DFT results

We ran transition-state theory on ωB97M-V//r2SCAN+rVV10 on the reaction OH* + toluidine → C7H8N* + H2O (toluidine = p-toluidine) on amorphous SiO2 with 4.1 OH per nm² (1.45 nm² cell, gas at 10 Pa) (remark: r2SCAN+rVV10 missed its lab check on sticking probabilities; one patch of a glass that a learned potential made; the slab has a lower form) and found that its Arrhenius activation energy referenced to the adsorbed state at 250 °C is 1.72 eV, its base-10 logarithm of the unimolecular rate constant from the adsorbed state in s⁻¹ at 250 °C is -4.4, its log10 of the rate constant of the reverse reaction in s⁻¹ at 250 °C is 1.1 and its log10 of the probability of reaction per gas-surface collision at 250 °C is -12.6.